Computed values

Mo((CH3)3CN)2(CH3NCH2)(N(CH3)2) adsorbed on Mo(110) by rev-vdW-DF2 → shortest bond from adsorbate Mo to surface Mo 2.65 Å, shortest C–Mo bond length between adsorbate and surface 2.33 Å, shortest H–Mo bond length between adsorbate and surface 2.17 Å, shortest N–Mo bond length between adsorbate and surface 1.97 Å, longest Mo-N bond length in the adsorbate 2.45 Å, longest C-N bond length in the adsorbate 1.48 Å